Computed values

r2SCAN meta-GGA run on Ag₂CdIn in Pmm2, No. 25 finished: net magnetic moment μ = 0.0 Bohr magnetons per atom
DFT (PBEsol) run on TbTi₂Ga₄ in I4/mmm, No. 139 (remark: 4f moments left out) finished: net magnetic moment μ = 0.0 Bohr magnetons per atom
r²SCAN+D4 run on LaTa₂SbO₉ in Cmcm, No. 63 finished: net magnetic moment μ = 0.0 Bohr magnetons per atom
r2SCAN meta-GGA run on NiIrP in Pnma, No. 62 finished: net magnetic moment μ = 0.0 Bohr magnetons per atom
r2SCAN meta-GGA run on NaLiGa2Si4O12 in C2 finished: net magnetic moment μ = 0.0 Bohr magnetons per atom
r2SCAN meta-GGA run on LaReN₃ in R-3c, No. 167 finished: net magnetic moment μ = 0.0 Bohr magnetons per atom
r2SCAN meta-GGA run on LiMgZr in P4/nmm, No. 129 finished: net magnetic moment μ = 0.0 Bohr magnetons per atom
r2SCAN meta-GGA run on Zr₂NbGe₂ in P4/mbm, No. 127 finished: net magnetic moment μ = 0.0 Bohr magnetons per atom
r2SCAN meta-GGA run on CaCd2Sb2 in P-3m1 finished: net magnetic moment μ = 0.0 Bohr magnetons per atom
r2SCAN meta-GGA run on HfIrSi in Pnma, No. 62 finished: net magnetic moment μ = 0.0 Bohr magnetons per atom
optB86b-vdW run on MoPd₄ in R-3m, No. 166 finished: net magnetic moment μ = 0.0 Bohr magnetons per atom
r2SCAN meta-GGA run on LaNi₄P₃ in P4/mmm, No. 123 finished: net magnetic moment μ = 0.0 Bohr magnetons per atom
DFT (PBEsol) run on Ta₂PdAl₃ in P6₃/mmc, No. 194 finished: net magnetic moment μ = 0.0 Bohr magnetons per atom
r²SCAN+rVV10 run on Mg₂ZrN₂ in P-3m1, No. 164 finished: net magnetic moment μ = 0.0 Bohr magnetons per atom
r2SCAN meta-GGA run on Pb2OF2 in P42/nmc finished: net magnetic moment μ = 0.0 Bohr magnetons per atom
r2SCAN meta-GGA run on CaLa₂Co in R3m, No. 160 (remark: the magnetic order is undecided) finished: net magnetic moment μ = 0.1 Bohr magnetons per atom